DFT results

amorphous indium-zinc oxide (2:1 In:Zn), Zn atom (bonded to 5 O; 3.06 Å from the defect) at interstitial H (charge -1; as a hydroxyl; nearest metals Zn at 2.5 Å, In at 2.5 Å, Zn at 2.5 Å, In at 2.9 Å and Zn at 3.1 Å)
functional: HSE06 on r²SCAN geometries
remark: such values missed their lab check; a learned potential made the glass; it may ionize in a larger cell; metals trap two of the electrons, and in HSE06 such forms are almost never as stable as charge +1
quadrupole coupling C_Q of ⁶⁷Zn: -17.8 MHz

(0001) surface of β-Si$_3$N$_4$ bearing 6.0 NH$_2$ and 6.0 NH per square nanometer, band of the wag of NH2 bonded to Hf and Si (mixed with the twist of NH2 bonded to Hf and Si; the highest in wavenumber of 4 such; one mode per cell) at the reacting site after the step N-H* + HfI4 → N-HfI3* + HI, A$_{cell}$ = 1.5 nm²
functional: rev-vdW-DF2
remark: such values missed their lab check in r2SCAN+rVV10; the product may have lower forms
harmonic wavenumber: 1050 cm-1

a-In–Ga–Zn–O with cation ratio In:Ga:Zn = 1:2:1, Ga atom (bonded to 6 O; to 4 O without the defect; 3.70 Å from the defect) at interstitial H (charge -1; as H on metal; nearest metals Ga at 1.6 Å, Zn at 2.2 Å, Zn at 2.6 Å, Ga at 3.1 Å and Ga at 3.2 Å)
functional: r²SCAN
remark: not checked against measurements; a learned potential made the glass; usually not the lowest form at this charge; includes a lasting rearrangement of the glass; without the cell's charged background, about 0.2 eV higher per unit of positive charge; with the core hole its sign may differ
initial-state Ga 1s binding-energy shift (relative to its element's mean in the defect-free film): -0.25 eV
initial-state Ga 1s binding-energy shift (relative to the same atom without the defect): 0.36 eV

clean CoSi$_2$(111) (Si-Co-Si trilayer at the surface) after uptake of 3.6 I/nm², reaction 1/2 I2(g) → I(surface), A = 1.10 nm² per surface cell
functional: RPBE//r²SCAN+rVV10
remark: not checked against measurements
mean reaction energy (from zero up to this coverage): -0.96 eV
mean reaction energy (from 0.9 per nm² up to this coverage): -0.95 eV

a-In–Ga–Zn–O with cation ratio In:Ga:Zn = 3:1:1, O atom (neighbours In at 2.08 Å (which has 4 O), In at 2.26 Å (4 O), In at 2.26 Å (6 O); 2.29 Å from the defect) at an O vacancy (charge 0; the missing O was bonded to 4 In; nearest metals In at 1.8 Å, In at 1.9 Å, In at 2.3 Å, In at 2.8 Å and Zn at 3.8 Å)
functional: r²SCAN ΔSCF
remark: not checked against measurements; a learned potential made the glass; the structure isn't a minimum in HSE06; includes a lasting rearrangement of the glass
core-level O 1s binding-energy shift (relative to its element's mean in the defect-free film): -0.62 eV

complex-formation step [Ru(C$_2$H$_3$O$_2$)$_2$(H$_2$O)$_4$]⁺ + C$_2$H$_3$O$_2$⁻ → [Ru(C$_2$H$_3$O$_2$)$_3$(H$_2$O)$_3$] + H$_2$O in aqueous medium, ligand, in any protonation state: acetate
functional: ωB97M-V/C-PCM//B3LYP-D4 with no outer waters
remark: the same calculation in ωB97M-V/SMD missed its lab check
log10 of the binding constant at 25 °C: 16.6

W$_5$Si$_3$ in I4/mcm, tetragonal, W$_5$Si$_3$-type, uniaxial tension along [110], other stress components relaxed
functional: RPBE
true tensile stress (at 1% tensile strain): 3.57 GPa
true tensile stress (at 2.5% tensile strain): 8.39 GPa
true tensile stress (at 5% tensile strain): 14.9 GPa
true tensile stress (at 7.5% tensile strain): 19.5 GPa
true tensile stress (at 10% tensile strain): 22.6 GPa

AlAs, vanadium incorporated on the Al sublattice, μ$_{tot}$(q = 0) = 2 μB, μ$_{tot}$(q = -1) = 3 μB
functional: r²SCAN
remark: such energies were too low in their lab check
vertical photoionization energy (electron release from charge -1): 0.39 eV
vertical emission energy if radiative (hole capture at charge -1): 1.42 eV
vertical photoionization energy (hole release from charge 0): 1.78 eV

Zr/Ta(110), single adatom at a close-packed step
functional: transition-state theory on r²SCAN+rVV10 with PBEsol's prefactor
remark: this method missed its lab check on barriers; the slab's magnetism may be an artefact
rate per path of descending the step by a hop (25 °C): 1.9e-14 s⁻¹
rate per path of descending the step by a hop (100 °C): 3.3e-09 s⁻¹
rate per path of descending the step by a hop (250 °C): 0.0031 s⁻¹
rate per path of descending the step by a hop (400 °C): 6.3 s⁻¹

ferroelectric orthorhombic HfO$_2$, complex formed by F incorporated on the O sublattice and N incorporated on the O sublattice (FO–NO), charge -1, spin 1/2, on the O site with 3 Hf at a mean 2.10 Å and the O site with 4 Hf at a mean 2.18 Å, about C1 symmetry, nucleus: Hf with 7 O at 2.06 to 2.20 Å, 3.3 Å from the atom with the most spin
functional: HSE06
remark: hardly checked against measurements for such a metal; this charge is never the stable one; the electron may be partly the host's own; the orbital term is left out, and may be large; the isotropic part lacks core polarization
isotropic ¹⁷⁷Hf hyperfine coupling a: -10.2 MHz
axial ¹⁷⁷Hf hyperfine coupling b (A∥ = a + 2b): 2.18 MHz

α-cristobalite SiO2(101) with 4.9 single silanols per nm², band of the Si-O stretch of O bonded to Hf and Si (mixed with the Hf-O stretch of O bonded to Hf and Si; one mode per cell) at the reacting site after the step O-SiMe3* + HfCl4 → O-HfCl3* + SiMe3Cl (earlier: SiMe3(NMe2) binds at O-H and loses NMe2 as HNMe2), 1.6 nm² cell
functional: r²SCAN+rVV10
remark: the product may have lower forms
mean length of the stretching bonds: 1.620 Å
Cartesian force constant between the bond's two atoms (along the bond): 23.4 eV/Å²
share of the named motion in the band: 53 %

hydrogen interstitial defect in amorphous In-Sn-Zn oxide of metal composition In:Sn:Zn = 3:1:2, mean value over the sites
functional: HISS + transition-state theory with r²SCAN prefactors
remark: a learned potential made the glass; not checked against measurements; in r2SCAN it would probably ionise first at some sites; a larger cell would probably lower r2SCAN's barrier at some sites; leaves out hops that are too fast for the theory, which lowers the mean
log10 of the lowest-barrier hop's rate per second (charge -1, H moves among the metals, at 400 °C): 6.3

hydroxylated w-ZnO(10$\bar{1}$0), 3.0 OH_t + 3.0 OH_b + 3.0 H$_2$O per nm², Cl atom (bonded to Zn of the surface; accepting 2 H bonds from O) of reacted MoO2Cl2 (split into ClHMoO3 (with OH from the slab, with no bond to the surface) and Cl (on Zn)), coverage = 0.75/nm2
functional: HSE06 ΔSCF on r²SCAN+rVV10 geometries
remark: its lab check passed, but had no case like this; other products may be lower
core-level Cl 2p3/2 binding energy (from the vacuum level of the adsorbate-free surface, calibrated to one measured line): 203.41 eV

S-covered Ru(10$\bar{1}$0) at a coverage of 6.5 S atoms/nm², starting from the clean surface, reaction H2S(g) → S(surface) + H2(g), A = 0.92 nm² per surface cell
functional: rev-vdW-DF2//r²SCAN+rVV10
remark: r2SCAN+rVV10 missed its lab check; r2SCAN+rVV10's magnetism here may be an artefact
mean reaction energy (from zero up to this coverage): -2.63 eV

WSi2 in I4/mmm, dissolved Os, rich limits set by the pure elements or spontaneous vacancies, ignoring other compounds
functional: RPBE on r²SCAN geometries
remark: not checked against measurements; may not be converged with the cell's size; this route is in doubt
equilibrium activation energy of diffusion as an interstitial, from its most stable site (W-rich): 7.80 eV
equilibrium activation energy of diffusion as an interstitial, from its most stable site (Si-rich): 8.71 eV

4H-SiC in P6$_3$mc, hexagonal, complex formed by B incorporated on the C sublattice and P incorporated on the Si sublattice (BC–PSi), 4H polytype, charge +1, spin 1/2, on the quasi-cubic site of C and the quasi-cubic site of Si, about C1 symmetry, nucleus: P with 3 C at 1.82 Å and 1 B at 1.87 Å, part of the defect, 1.87 Å from the atom with the most spin
functional: DD-PBE0 on HSE06 geometries
net spin on the atom (in its Voronoi cell): 0.005 electrons